DFT results

Formula, System, Method, Remark, Result
oxygen vacancy (V_O) close to the interface between amorphous La2O3 and amorphous SiO2, "a-SiO2 side of interface 1, d = 6.0 Å", r2SCAN meta-GGA, one site in one model; one charge is only metastable; the same calculation in HSE06 missed its lab check, transition level above valence band of amorphous La2O3 (+2/+1) -0.11 eV; transition level above valence band of amorphous La2O3 (+2/0) -0.38 eV; transition level above valence band of amorphous La2O3 (+1/0) -0.64 eV; transition level above valence band of amorphous La2O3 (0/-1) 5.34 eV; transition level above valence band of amorphous La2O3 (0/-2) 4.48 eV
oxygen vacancy (V_O) close to the interface between amorphous La2O3 and amorphous HfO2, "a-La2O3 side, 4.9 Å from interface 1, site with 4 La nearest neighbors", HISS, one site in one model; the defect moves or rebonds away from this site; not converged with the cell's size; a lower structure may be missing; the same calculation in HSE06 missed its lab check, transition level above valence band of amorphous La2O3 (+2/+1) 4.17 eV